{"formula": "InGaZnO₄ (amorphous)", "case": "O atom (of a hydroxyl; neighbours Zn at 1.91 Å (which has 4 O), Ga at 2.13 Å (5 O), In at 2.31 Å (6 O); H at 0.979 Å; 0.98 Å from the defect) at interstitial H (charge +1; as a hydroxyl; nearest metals Zn at 2.2 Å, In at 2.5 Å, In at 2.6 Å, Ga at 2.6 Å and In at 2.7 Å), 1 eV smearing, energy calibration from the experimental ZnO peak position", "xc": "r²SCAN with half a core hole", "remark": "such values missed their lab check; a learned potential made the glass", "O K-edge absorption onset at a cross section of 0.25 Mb [eV]": 533.97, "centroid energy of the O K-edge absorption spectrum between 528 and 548 eV [eV]": 540.06, "photon energy at the only peak of the oxygen K-edge X-ray absorption spectrum [eV]": 537.7}